DFT results

Ta4Hf5 (space group P-3m1, #164)
functional: DFT (PBEsol)
bulk modulus B0: 137 GPa

Sc2Pd9Ga (space group P4/mmm)
functional: MACE-MPA-0 (machine-learned potential)
bulk modulus B0: 136 GPa

Ba4CoAu (space group C2/m, #12)
functional: DFT (PBEsol)
bulk modulus B0: 14 GPa

Ni7Ag (space group Fmm2, #42)
functional: EAM (force field)
bulk modulus B0: 137 GPa

ordered Hf0.5Zr0.5As0.5P0.5 (space group P-6m2, #187)
functional: r2SCAN meta-GGA
bulk modulus B0: 139 GPa

Mo3Pd2 (space group I4/mmm, #139)
functional: PET-OMAD-S (machine-learned potential)
bulk modulus B0: 248 GPa

Cs2TlInCl6 (space group P4/mmm, #123)
functional: PET-OMAD-S (machine-learned potential)
bulk modulus B0: 23 GPa

K4AuI2Cl (space group P-1, #2)
functional: PET-MAD-S 1.6 (machine-learned potential)
bulk modulus B0: 13 GPa

Ag2AuSb4 (space group C2/m, #12)
functional: DFT (PBEsol)
bulk modulus B0: 81 GPa

YPd5Al4 (space group P4/mmm)
functional: PET-OMat-S (machine-learned potential)
bulk modulus B0: 127 GPa

Ni2AgCuIn8 (space group P422, #89)
functional: PET-OMat-S (machine-learned potential)
bulk modulus B0: 63 GPa

ordered AuAl0.5Ga0.5O2 (space group R-3m, #166), lattice parameters set to Ag2AlGaO4 values
functional: HSE12s
bulk modulus B0: 196 GPa

Ag5Cu (space group P4/mmm)
functional: AM05
bulk modulus B0: 119 GPa

half-Heusler NbIrGe
functional: HSE06 hybrid DFT
bulk modulus B0: 215 GPa

ordered AlAs0.75Sb0.25 (space group I212121, #24)
functional: MACE-MPA-0+D3(BJ) (machine-learned potential)
bulk modulus B0: 80 GPa

Cd6Cu (space group R-3)
functional: DFT (PBEsol)
remark: doubtful: it relaxed to a cell whose proportions differ from the given one's by over 8%
bulk modulus B0: 61 GPa

TaAg (space group P4/mmm, #123)
functional: r2SCAN meta-GGA
bulk modulus B0: 170 GPa

Au2GaPb2 (space group Cmc21, #36)
functional: r2SCAN meta-GGA
bulk modulus B0: 52 GPa

VReFe4 (space group F-43m)
functional: DFT (PBEsol)
bulk modulus B0: 283 GPa

K2ZrTaO6 (space group Fm-3m)
functional: r2SCAN meta-GGA
bulk modulus B0: 170 GPa

trizinc diantimonide (Zn3Sb2) (space group P-3m1, #164)
functional: DFT (PBEsol)
bulk modulus B0: 59 GPa

CoPd5Si3 (space group I-4m2)
functional: r2SCAN meta-GGA
bulk modulus B0: 181 GPa

Co2NiIn (space group P4/mmm, #123)
functional: DFT (PBEsol)
bulk modulus B0: 179 GPa

MgNi5 (space group P-62m, #189)
functional: MACE-MPA-0 (machine-learned potential)
bulk modulus B0: 116 GPa